Computed values

Na2AgCl3 (Immm), -2% biaxial strain in the (001) plane; DFT-HSE06; softest optical mode frequency at q = 0 (negative if unstable): 53.62 cm⁻¹